orthorhombic Ca$_3$O$_7$Tc$_2$ in Cmc2$_1$ was studied in HSE06 hybrid DFT, where its calculated band gap equals 2.7 eV. orthorhombic Au$_2$CaCd$_5$ in Immm was studied in r2SCAN meta-GGA, where its calculated band gap equals 0.0 eV.